DFT results

We ran HSE06 + transition-state theory with r2SCAN prefactors on hydrogen interstitial (H_i) in a-In-Ga-Zn-O with In:Ga:Zn = 2:1:3 (N = 162 atoms, sample 3) (remark: a learned potential made the glass; the activation energy is too high, to judge by measurements) and found that its log10 of the diffusivity's Arrhenius prefactor in cm²/s (charge +1, 100 to 400 °C) is -1.0.
We ran HISS + transition-state theory with r2SCAN prefactors on H_i defect in amorphous Ga-Zn oxide, cation ratio Ga:Zn = 5:1 (N = 174 atoms, sample 4) (remark: a learned potential made the glass; the activation energy is too high, to judge by measurements) and found that its log10 of the diffusivity's Arrhenius prefactor in cm²/s (charge +1, 100 to 400 °C) is -1.0.
When H_i defect in amorphous Ga-Zn oxide, cation ratio Ga:Zn = 1:5 (N = 150 atoms, sample 7) is calculated with r2SCAN + transition-state theory (remark: a learned potential made the glass; the activation energy is too high, to judge by measurements), the log10 of the diffusivity's Arrhenius prefactor in cm²/s (charge +1, 100 to 400 °C) is -0.9.
When interstitial H in a-InGaZnO₄ at a reduced density of 5.24 g/cm³ (N = 168 atoms, sample 6) is calculated with DD-PBE0 + transition-state theory with r2SCAN prefactors (remark: a learned potential made the glass; the activation energy is too high, to judge by measurements), the log10 of the diffusivity's Arrhenius prefactor in cm²/s (charge +1, 100 to 400 °C) is -1.3.
We ran r2SCAN + transition-state theory on H_i defect in amorphous In-Ga oxide, cation ratio In:Ga = 3:1 (N = 180 atoms, sample 4) (remark: a learned potential made the glass; the activation energy is too high, to judge by measurements; corrected for the glass's own relaxation) and found that its log10 of the diffusivity's Arrhenius prefactor in cm²/s (charge +1, 100 to 400 °C) is -1.8.
We ran DD-PBE0 + transition-state theory with r2SCAN prefactors on H_i defect in amorphous In-Ga oxide, cation ratio In:Ga = 1:2 (N = 180 atoms, sample 6) (remark: a learned potential made the glass; the activation energy is too high, to judge by measurements) and found that its log10 of the diffusivity's Arrhenius prefactor in cm²/s (charge +1, 100 to 400 °C) is -2.0.
When interstitial H in amorphous In-Ga-Zn oxide (In:Ga:Zn = 5:1:3) (168-atom sample no. 5) is calculated with DD-PBE0 + transition-state theory with r2SCAN prefactors (remark: a learned potential made the glass; the activation energy is too high, to judge by measurements), the log10 of the diffusivity's Arrhenius prefactor in cm²/s (charge +1, 100 to 400 °C) is 0.0.
When O-site vacancy in amorphous quaternary In–Ga–Zn–O, In:Ga:Zn = 3:1:1 (N = 168 atoms, sample 2) is calculated with HSE06 (relaxed in HSE06) + transition-state theory with r2SCAN prefactors (remark: a learned potential made the glass; not checked against measurements), the log10 of the diffusivity's Arrhenius prefactor in cm²/s (charge +2, 100 to 400 °C) is -2.0.